First-principles data

Hf0.5Zr0.5O2 (polar orthorhombic Pca2₁) doped with Ho on 6.25% of the cation sublattice and charge-balanced by vacancies on 1.56% of O sites, zero external stress, single Hf15Zr15Ho2O63 SQS cell, concerted ferroelectric switching via tetragonal geometry by r2SCAN+rVV10 (remark: not checked against measurements) -> ferroelectric switching barrier 46.6 meV per formula unit, end-point energy difference of the switching path (final minus initial) at fixed dopant arrangement 16.2 meV per formula unit, Psp (half the switching charge along c) 48.9 μC/cm²